First-principles data

Zr$_3$AlN$_2$ (P6$_3$/mmc) | r2SCAN | magnetization M: 0.0 Bohr magnetons per atom